- hydroxylated α-cristobalite SiO2(101) (single silanols, 4.9 OH/nm²), band of the rock of CH3 bonded to N (mixed with the bend of NH bonded to Hf and N; the lower in wavenumber of 2 such; one mode per cell) at the reacting site after the step O-HfCl3* + Me2NNH2 → O-HfCl2(NHNMe2)* + HCl (earlier: HfCl4 binds at O-H and loses Cl as HCl), in-plane cell area of 1.6 nm²: PBEsol (remark: such values missed their lab check in r2SCAN+rVV10; the product may have lower forms) wave number (harmonic) 1103 cm^-1
- arsenic vacancy near the interface between HfO2 and Ga-terminated GaAs(001), GaAs side of interface 1 (upper cation-terminated (001) face, against HfO2), 4.7 Å deep, coordinated by 4 Ga: TASK (remark: one site in one model; a metastable level in HSE06; not converged with the cell's size; the same calculation in HSE06 missed its lab check) thermodynamic charge-state transition energy (0/-1) from the valence band top of GaAs 0.66 eV
- bare (111)-oriented copper surface, Cl atom (bonded to In, and to Cu of the surface; one of 3 alike) of intact adsorbed InCl3, surface coverage 1.14 nm⁻²: RPBE ΔSCF on r²SCAN+rVV10 geometries (remark: not checked against measurements; at best metastable, as a reacted form is lower) Cl 2p3/2 BE shift (after adding the work function of the surface without adsorbates, reference: Cl attached to In in InCl3 vapor) -3.36 eV
- (100) surface of AgCl, top Ag atom (originally bonded to 4 Cl) carrying 2 CO, surface area of 1.81 nm² per cell: r²SCAN+rVV10 (remark: a state may be metastable; the whole slab distorted, so it may not be the real surface) Bader charge of the Ag atom 0.64 e, sum of the Bader charges of the ligands 0.06 e, outward atomic displacement of Ag 1.83 Å, length of the shortest bond between Ag and a surface atom 2.60 Å, remaining surface coordination of the Ag atom, ligands excluded 2
- reaction Si3H8* → SiH3SiH2SiH2* + H* on Si-terminated MnP-type RhSi(011) (axes b < a < c) precovered with 12.6 Si per nm², in-plane cell area 1.58 nm²: r²SCAN+rVV10//rev-vdW-DF2 (remark: not checked against measurements; the search may have missed a lower arrangement of the layer) energy change of the surface reaction, each species adsorbed on its own -0.97 eV
- amorphous indium gallium oxide with an atomic In:Ga ratio of 1:2, In atom (bonded to 6 O; to 5 O without the defect; 3.29 Å from the defect) at interstitial H (charge -1; as a hydroxyl; nearest metals Ga at 2.3 Å, Ga at 2.4 Å, Ga at 2.6 Å, Ga at 3.0 Å and In at 3.3 Å): r2SCAN (remark: not checked against measurements; a learned potential made the glass; metals trap two of the electrons, and in HSE06 such forms are almost never as stable as charge +1; without the cell's charged background, about 0.2 eV higher per unit of positive charge; with the core hole its sign may differ) ΔE_B(In 1s, initial state) with respect to the pristine-film In average 0.12 eV, initial-state In 1s core-level binding energy shift relative to the same atom in the defect-free structure -0.28 eV
- TiSi2 (Cmcm), yttrium diffusion by exchange with a vacancy, substituting for Ti, with an Ti vacancy partner, cell setting a < c < b: PBEsol on r²SCAN geometries (remark: not checked against measurements; an upper bound; activation energies built on it missed their lab check) migration energy in the (010) plane 5.84 eV, upper bound on the migration barrier for three-dimensional diffusion 6.77 eV, energy of the highest solute–vacancy exchange transition state above the lowest-energy solute–vacancy pair 5.08 eV
- hydroxylated (0001) surface of wurtzite ZnO with 5.6 bridging OH groups per nm², O atom (in C4H13N2OSn; bonded to H and Sn, and to Zn of the surface; donating an H bond to O) of the adsorbed product of the step O-Sn(NMe2)3* + H2O → O-Sn(NMe2)2(OH)* + HNMe2 (earlier: Sn(NMe2)4 binds at O-H and loses NMe2 as HNMe2), surface coverage 0.92 nm⁻²: HSE06 ΔSCF on r²SCAN+rVV10 geometries (remark: not checked against measurements; the slab has an unscreened polarization field; the product may have lower forms) O 1s XPS peak shift in binding energy, referenced to O with 2 bonded H neighbours in H2O vapour -5.78 eV
- scission by HF(aq) with H3PO4(aq) of the Si–N bond in the Si(NH2)(OH)2-NHSiH3 cluster model of SiN_x, 1 M pre-complexed etchant, +3 explicit H2O, associative route: LC-ωPBE-D3(BJ)/SMD//B3LYP-D4 (remark: this method missed its lab check) Gibbs free energy change for forming the third intermediate (adduct) from the isolated reactants at 25 °C -74.5 kJ/mol, ΔG(TS4) vs. separated reactants (3 H transfers, 25 °C) -26.0 kJ/mol, ΔG(separated reactants → adduct Int4) at 25 °C -23.7 kJ/mol, free-energy difference at 25 °C (fifth transition state, with Si–O cleavage, minus separated reactants) -13.2 kJ/mol, ΔG of the fifth intermediate (adduct) vs. separated reactants at 25 °C -59.9 kJ/mol, Gibbs free energy of the product complex relative to the separated reactants at 25 °C -88.1 kJ/mol
- transfer of one chlorine atom from CoCl2* to the surface, leaving CoCl*, on Co/Si-terminated CoSi(100) with Si preadsorbed at an areal density of 13.7 nm⁻², in-plane cell area 1.17 nm²: harmonic transition-state theory on RPBE//rev-vdW-DF2 (remark: it may split as it lands; the saddle has no imaginary mode on a rigid slab) base-10 logarithm of the forward reaction rate constant in s⁻¹ at 200 °C 12.9, base-10 logarithm of the forward reaction rate constant in s⁻¹ at 300 °C 12.9, base-10 logarithm of the forward reaction rate constant in s⁻¹ at 400 °C 12.8
- gaseous Rh(acac)2, name: bis(acetylacetonato)rhodium: G0W0@ωB97X-D3(BJ)//ωB97X-D3(BJ) (remark: not checked against measurements) BE of occupied level 1 (levels counted from the highest, degeneracies grouped) 7.8 eV, BE of occupied level 2 (levels counted from the highest, degeneracies grouped) 8.2 eV, BE of occupied level 3 (levels counted from the highest, degeneracies grouped) 8.7 eV, BE of occupied level 4 (levels counted from the highest, degeneracies grouped) 8.7 eV, BE of occupied level 5 (levels counted from the highest, degeneracies grouped) 9.3 eV, BE of occupied level 6 (levels counted from the highest, degeneracies grouped) 9.4 eV
- Si2N2O (Cmc21), C on N's site next to C on N's site, charge -1, spin 1/2, about C1 symmetry, nucleus: Si with 1 O at 1.64 Å, 1 N at 1.75 Å and 2 C at 1.75 to 1.80 Å, 1.8 Å from the atom with the most spin: PBEsol on HSE06 geometries spin-up minus spin-down electron count in the atom's Voronoi cell 0.002 electrons
- the gas-phase ligand exchange RuF5 + SiCl4 → RuClF4 + SiCl3F: PW6B95-D3(BJ)//ωB97X-D3(BJ) (remark: not checked against measurements) ΔH_rxn at 298 K -117.5 kJ/mol
- SiC (P63mc), wurtzite structure, in tension along [2-1-10], other stresses relaxed: r2SCAN true stress in tension at 30% strain 62.2 GPa, true stress in tension at 32.5% strain 61.7 GPa, true stress in tension at 35% strain 60.7 GPa
- HfO2 (Pca2_1), pair made of a zirconium-for-hafnium substitution and a zirconium-for-hafnium substitution, charge -1, spin 1/2, about C1 symmetry, nucleus: Hf with 7 O at 2.04 to 2.27 Å, 3.52 Å from the atom with the most spin: DD-PBE0 on HSE06 geometries (remark: hardly checked against measurements for such a metal; the electron may be partly the host's own; the isotropic part lacks core polarization) A_iso(¹⁷⁷Hf) 11.7 MHz, ¹⁷⁷Hf anisotropic hyperfine parameter b (A∥ = a + 2b) 0.34 MHz
- TiZrPb2O6 (R3m), zinc at an interstitial site: HSE06 (remark: a lower state may be missing; the host's gap is unsure; this method missed its lab check) (+/0) level's depth below the conduction band minimum 0.16 eV
- amorphous gallium zinc oxide with an atomic Ga:Zn ratio of 1:1, Zn atom (bonded to 4 O; 3.31 Å from the defect) at interstitial H (charge -1; as H on metal; nearest metals Zn at 1.6 Å, Ga at 2.1 Å, Ga at 2.4 Å, Zn at 3.0 Å and Zn at 3.1 Å): r2SCAN (remark: not checked against measurements; a learned potential made the glass; usually not the lowest form at this charge; without the cell's charged background, about 0.2 eV higher per unit of positive charge; with the core hole its sign may differ) ΔE_B(Zn 1s, initial state) with respect to the pristine-film Zn average 0.09 eV, initial-state Zn 1s core-level binding energy shift relative to the same atom in the defect-free structure -0.03 eV
- the reaction cyclo[CCH2CH2CCHCH2CHCH]* + O* → cyclo[CCCH2CH2CCHCH2CH]* + OH* on Ir(100): harmonic transition-state theory on optB88-vdW//rev-vdW-DF2 (remark: the same calculation in rev-vdW-DF2 missed its lab check on barriers) log10 of the forward rate constant in s⁻¹ at 200 °C, per site at unit coverages 5.5, log10 of the forward rate constant in s⁻¹ at 300 °C, per site at unit coverages 6.9, log10 of the forward rate constant in s⁻¹ at 400 °C, per site at unit coverages 7.9, 300 °C reverse rate constant per site at unit coverages, log10(k/s⁻¹) 2.6
- bare (010)-oriented β-Ga2O3 surface, surface Ga atom (bonded to 5 O, and to F of the adsorbate; 1.6 Å below the adsorbate-free surface's top heavy atom) beside reacted NF3 (split into NO (with O from the slab, with no bond to the surface) and 3 × F (on Ga)), surface coverage 0.73 nm⁻²: r²SCAN+rVV10 (remark: the surface is metastable, as it has a lower form; other products may be lower) length of the shortest gallium–oxygen bond 1.90 Å, maximum Ga–O bond length 2.10 Å, d(Ga–F_ads) 2.18 Å
- Si–O bond cleavage in the silicon oxynitride cluster model Si(OH)3-OSi(NH2)3 by H3PO4 in aqueous solution, 1 M etchant, 3 more waters treated explicitly, associative channel: PBE0-D3(BJ)/SMD//B3LYP-D4 (remark: this method missed its lab check; the change with temperature is unreliable) base-10 logarithm of the per-bond Eyring rate in s⁻¹ at 80 °C and an etchant concentration of 1 mol L⁻¹ 2.3, base-10 logarithm of the per-bond Eyring rate in s⁻¹ at 160 °C and an etchant concentration of 1 mol L⁻¹ 4.1
- the transition state in the aqueous cleavage of the Nb-N bond of NbO(OH)2-NHNbO(OH)2 (a cluster model of the oxidised surface of a nitride of Nb) by water, 3 further explicit waters, in pure water, hydrolysis; at this point: Nb-N breaks: ωB97M-V/SMD//B3LYP-D4 WBI(Nb–N_leaving) 0.04
- Ni (Fm-3m), boron at an interstitial site, ferromagnetic, preferred site, 6-fold Ni coordination of B, μ_B from α-rhombohedral B: r²SCAN on rescaled RPBE geometries (remark: the same calculation in RPBE missed its lab check on heats of solution; this functional tends to overestimate metals' moments) solution energy E_sol excluding zero-point energy 0.55 eV
- TiRu (Pm-3m), gold-for-titanium substitution: PBEsol on r²SCAN geometries (remark: not checked against measurements; may not be converged with the cell's size) heat of solution of gold (references: bulk Au and bulk Ti) 2.17 eV
- Rh (Fm-3m), solute element Ru at the (111)-oriented free surface, close-packed B step (triangular riser) of the non-reconstructed (332) vicinal face, 12.3 Å terrace width, Ru line density 1 per 8.0 Å of step, reference state: Ru dopant in a topmost-layer Rh site midway across the terrace: LDA on rescaled PBEsol geometries (remark: not checked against measurements) site energy for substitution of a step-edge Rh atom 0.11 eV, site energy E_site of an impurity substituting for an outermost-layer Rh atom at the bottom of the step -0.24 eV, energy of the adatom site at the step, with the extra Rh atom at its bulk chemical potential 0.98 eV, site energy as a terrace adatom (extra Rh atom referenced to the bulk) 2.06 eV